Computed values

formula & symmetry & case & method & remark & result \\
\hline
reaction Al(CH3CH(CH2)CH3)(N(CH3)2)* → Al(N(CH3)2)* + CH3CH(CH2)CH3* on Al-terminated D023-ZrAl3(110) & - & - & harmonic transition-state theory on r2SCAN+rVV10//rev-vdW-DF2 & the same calculation in rev-vdW-DF2 missed its lab check on barriers & log10 of the forward rate constant in s⁻¹ at 200 °C 4.0; log10 of the forward rate constant in s⁻¹ at 300 °C 5.5; log10 of the forward rate constant in s⁻¹ at 400 °C 6.6; lg(k$_{rev}$/s⁻¹) at 300 °C, site-normalised, unit coverages 10.7 \\
Ta2AlC & P63/mmc & interstitial Os & r2SCAN & - & atomic magnetic moment of osmium 0 Bohr magnetons; relaxation volume 12.6 Å³; nearest Os–Al separation 2.34 angstrom; nearest Os–Ta separation 2.64 angstrom \\
anatase TiO2 with 4 V for Ti and 1 Ti vacancy in 12 formula units & - & lowest arrangement found, stress-free, space group P1 & r2SCAN+rVV10 & not checked against measurements & mean Ti–X distance (X = bonded atom) 1.941 angstrom; effective coordination number of Ti 5.9; mean V–X distance (X = bonded atom) 1.762 angstrom; effective coordination number of V 4 \\
amorphous indium gallium zinc oxide with an atomic ratio of In:Ga:Zn = 10:1:1 & - & O atom (bonded to 3 In and 1 Zn; 2.80 Å from the defect) at an O vacancy holding one H (charge -1; as H on metal; the missing O was bonded to 4 In; nearest metals In at 2.0 Å, In at 2.5 Å, In at 2.5 Å, Ga at 2.7 Å and In at 3.2 Å) & r2SCAN & not checked against measurements; a learned potential made the glass; it may ionize in a larger cell; metals trap two of the electrons, and in HSE06 such forms are almost never as stable as charge +1; includes a lasting rearrangement of the glass; without the cell's charged background, about 0.2 eV higher per unit of positive charge; with the core hole its sign may differ & initial-state contribution to the O 1s binding energy shift from the average over O atoms in the defect-free film 0.19 eV; initial-state contribution to the O 1s binding energy shift, referenced to the same atom with no defect present -0.11 eV \\
4H-SiC & P63mc & vanadium (V, which isn't a vacancy) on Si's site next to interstitial H, 4H polytype, charge 0, spin 1, on the quasi-cubic site of Si, about Cs symmetry, nucleus: Si with 4 C at 1.84 to 1.89 Å, 3.12 Å from the atom with the most spin, mean of 2 alike & DD-PBE0 on HSE06 geometries & - & net unpaired spin inside the atomic Voronoi polyhedron 0.007 electrons \\
clean NiAl(110) surface & - & ordered monolayer of the alcohol C8H18O (R-OH → RO* + ½ H2, R = octyl), grafting density 3.46 molecules/nm², 2 per simulation cell & optB88-vdW on rev-vdW-DF2 geometries & this kind of calculation missed its lab check; such changes were mostly too negative; noisy by about 0.05 eV & work function shift ΔΦ on coating -1.77 eV \\
titanium monosilicide & No. 62 & interstitial phosphorus diffusion & RPBE on rescaled r2SCAN geometries & not checked against measurements & activation barrier for 3D migration neglecting zero-point vibrational energy 2.07 eV; ZPE-corrected 3D migration barrier (ZPE from r2SCAN) 2.06 eV \\
glassy InGaZnO$_{4}$ & - & O atom (of a hydroxyl; neighbours Zn at 2.03 Å (which has 4 O), Zn at 2.07 Å (5 O), In at 2.35 Å (6 O); H at 0.970 Å; 0.97 Å from the defect) at interstitial H (charge +1; as a hydroxyl; nearest metals In at 2.5 Å, Zn at 2.5 Å, Zn at 2.5 Å, Ga at 2.8 Å and Zn at 3.1 Å), 1 eV smearing, energy calibration from the experimental ZnO peak position & r2SCAN with half a core hole & such values missed their lab check; a learned potential made the glass & O K-edge onset energy (σ = 0.25 Mb) 533.91 eV; O K-edge XAS intensity-weighted average energy (IWAE, 528–548 eV) 539.70 eV; O K-edge XANES peak energy (peak 1 of 2) 536.7 eV; O K-edge absorption peak energy (2nd of 2 peaks) 539.9 eV \\
reaction MoO2(acac)2* → MoO2(acac)* + acac* on Mo(321) & - & acac: acetylacetonate & r2SCAN+rVV10//rev-vdW-DF2 & this method puts whole depositions too far uphill & reaction energy relative to isolated adsorbed species, without coadsorbate interactions -2.15 eV \\
amorphous indium gallium zinc oxide with an atomic ratio of In:Ga:Zn = 3:1:1 & - & O atom (bonded to 2 In and 1 Zn; 3.30 Å from the defect) at interstitial H (charge +1; as a hydroxyl; nearest metals In at 2.6 Å, Ga at 2.7 Å, In at 2.7 Å, In at 2.8 Å and In at 2.8 Å) & LAK on r2SCAN geometries & such values missed their lab check; a learned potential made the glass & ¹⁷O quadrupole coupling constant (C_Q) 5.35 MHz \\
zinc blende gallium arsenide & - & gallium–carbon complex (Ga$_{As}$–C$_{As}$), minimum-energy configuration at every charge state & r2SCAN & the spin is unsure & lowest principal value of the elastic dipole tensor for q = -1, E$_{F}$ = E$_{VBM}$ (positive = expansive) -17.7 eV; elastic dipole P$_{mid}$ (intermediate eigenvalue, positive for outward expansion of the crystal), charge -1, E$_{F}$ = VBM -8.0 eV; elastic dipole tensor, max. principal value (q = -1, E$_{F}$ at VBM, > 0 for expansion) -6.6 eV \\
the reaction Zr(N(CH3)2)3(Cp)* → Zr(N(CH3)2)2(Cp)* + N(CH3)2* on Si-terminated ZrSi2(021) (axes c < a < b) & - & - & RPBE//rev-vdW-DF2 & the reactant is unbound in this method, so this means little & activation energy from the adsorbed reactant 0.51 eV \\
Sc,H-codoped polar orthorhombic ZrO$_{2}$ (Pca2₁) with Sc on 6.25% of cation sites and H on 3.12% of anion sites & - & zero external stress, single Zr$_{30}$Sc$_{2}$O$_{62}$H$_{2}$ SQS cell, concerted ferroelectric switching by O migration across the cation layers via Pbcm & HSE06 on r2SCAN+rVV10 geometries & - & theoretical band gap (at the transition state) 5.56 eV \\
zeta-niobium(V) oxide & - & rhenium substitutional on niobium (Re$_{Nb}$) & HSE06 & this charge state isn't settled & nearest-neighbour distance d$_{NN}$ of Re (neighbour: O), charge +2 1.71 angstrom; Re displacement from the ideal lattice site, charge state +2 0.10 angstrom; nearest-neighbour distance d$_{NN}$ of Re (neighbour: O), charge +1 1.71 angstrom; Re displacement from the ideal lattice site, charge state +1 0.11 angstrom; nearest-neighbour distance d$_{NN}$ of Re (neighbour: O), charge 0 1.78 angstrom; Re displacement from the ideal lattice site, charge state 0 0.14 angstrom \\
bare Rh(111) surface & - & C atom (bonded to 3 H and C) of intact adsorbed Pt(MeCp)Me3, 1.01 nm⁻² coverage & PBEsol ΔSCF on r2SCAN+rVV10 geometries & not checked against measurements; partly dissociated, with a bond stretched by over 18% & core-level C 1s binding-energy shift (relative to C bonded to 3 H and C in gaseous Pt(MeCp)Me3, after adding the adsorbate-free surface's work function) -1.55 eV \\
germanium (100) surface, initially bare with p(2×2) buckled dimers, with 12.5 × 10¹⁴ N atoms/cm² adsorbed & - & 1.28 nm² supercell & r2SCAN+rVV10 & a rebuilt layer, which a real surface needn't reach & mean net Bader charge before modification, lifted surface Ge atoms bonded to 2 added N atoms 0.03 e; mean q$_{Bader}$(Ge) after modification, lifted surface Ge bonded to 2 added N atoms 0.98 e \\
polar orthorhombic (Pca21) Hf0.5Zr0.5O2 with Ga on 6.25% of the cation sites and P on 6.25% of the cation sites & - & stress-free, one quasi-random Hf14Zr14Ga2P2O64 cell, single domain, axis 1 the long one and 3 along the polarization as counted from fluorite & LDA & not checked against measurements & C44 76 GPa; C55 74 GPa; C66 90 GPa \\
NH$_{2}$/NH-terminated β-Si$_{3}$N$_{4}$(0001) (6.0 NH$_{2}$ nm⁻², 6.0 NH nm⁻²) & - & reaction N-H* + Co(iPr-amd)2 → N-Co(iPr-amd)* + HiPr-amd (first ligand exchange; iPr-amd = N,N'-diisopropylacetamidinato), 1.50 nm² supercell & HSE06-D3(BJ)//r2SCAN+rVV10 & r2SCAN+rVV10 missed its lab check on barriers; a higher saddle may lie on the way & forward reaction barrier from the adsorbed state 0.56 eV; reverse activation energy from the adsorbed products 0.15 eV; overall kinetic barrier for reaction and desorption (largest cumulative climb between any state and a later one) 1.39 eV \\
gas-phase protolysis MoO2(acac)2 + HCl → MoO2(acac)Cl + Hacac & - & Hacac: acetylacetone (enol), acac: acetylacetonate & r2SCAN-D4//ωB97X-D3(BJ) & the same calculation in ωB97M-V missed its lab check on activation energies & activation enthalpy at 298 K relative to the separated reactants on the singlet surface 34.6 kJ mol⁻¹ \\
Mg/Ta co-doped rocksalt GaN with 8.33% Mg and 4.17% Ta on the cation sites & - & fully relaxed Ga$_{42}$Mg$_{4}$Ta$_{2}$N$_{48}$ supercell, one special quasi-random structure & HSE06 on r2SCAN+rVV10 geometries & not checked against measurements & VBM relative to wurtzite, aligned at the anions 0.11 eV; ΔE$_{c}$ relative to wurtzite (anion-aligned) -0.71 eV \\
the reaction SiF2I2* → SiF2I* + I* on Si-terminated hexagonal MoSi2(10-11) & - & - & harmonic transition-state theory on RPBE//rev-vdW-DF2 & the reactant is unbound in this method, so this means little & log10 of the forward rate constant in s⁻¹ at 200 °C 6.8; log10 of the forward rate constant in s⁻¹ at 300 °C 7.8; log10 of the forward rate constant in s⁻¹ at 400 °C 8.5 \\
bare rutile SnO2(110) & - & ordered monolayer of the carboxylic acid C12H25NO2 (R-COOH → RCOO* + H*, R = 11-aminoundecyl, H* on a surface anion), 2.33 molecules per nm², 1 per cell & rev-vdW-DF2 & sensitive to the slab's thickness & no. of gauche bonds in tails 0 per cell; avg. no. of bonds to substrate 2 per molecule; mean molecule–substrate oxygen–tin bond distance 2.17 angstrom \\
clean NiSi(010) surface (indexed in Pnma with b as the shortest axis) & - & Cl atom (bonded to Ge) of intact adsorbed GeCl4, 0.89 nm⁻² coverage & r2SCAN ΔSCF on r2SCAN+rVV10 geometries & not checked against measurements; the thin slab distorts; the surface is metastable, as it has a lower form; partly dissociated, with a bond stretched by over 18%; at best metastable, as a reacted form is lower & Cl 2p3/2 BE shift, initial-state part (adsorbate-free surface WF added, reference: Cl bonded to Ge in gas-phase GeCl$_{4}$) -0.77 eV \\
transition state for the gas-phase ligand-exchange reaction SiF$_{4}$ + BCl$_{3}$ → SiClF$_{3}$ + BCl$_{2}$F & - & on the singlet potential energy surface & ωB97X-D3(BJ) & - & imaginary frequency ν‡ (absolute value) 116 1/cm; overall charge on the first reactant's atoms by Hirshfeld (stockholder) partitioning 0.00 e \\